* cubic Y2O3 (Ia-3), F on O's site next to N on O's site, charge -1, spin 1/2, about C1 symmetry, nucleus: Y with 5 O at 2.22 to 2.35 Å and 1 F at 2.43 Å, 4.02 Å from the atom with the most spin: PBEsol on HSE06 geometries (remark: hardly checked against measurements for such a metal; this charge is never the stable one; the orbital term is left out, and may be large; the isotropic part lacks core polarization) ⁸⁹Y isotropic hyperfine coupling constant -33.6 MHz, ⁸⁹Y dipolar hyperfine coupling constant T (A∥ = A_iso + 2T) -3.01 MHz